Calculated properties

MnP-type NiSi(010) / rock-salt TiN(001) junction, bottom-to-top order, 5:16 surface-cell match, maximum strain 2.4%, 3° twist between close-packed rows of successive crystals / DFT (r2SCAN) (remark: an idealized interface; a lower structure may exist) / net Bader charge per area of the lower NiSi: 0.1 e/nm² / net Bader charge per area of the upper TiN: -0.1 e/nm²